Calculated properties

According to r2SCAN+rVV10, CoCp2 adsorbed on bare β-Si3N4(0001) (molecular adsorption, coverage 0.67 nm⁻²) (remark: partly dissociated, with a bond stretched by over 18%; the surface is metastable, as it has a lower form) has a largest change in C-H bond length on adsorption of 0.020 Å.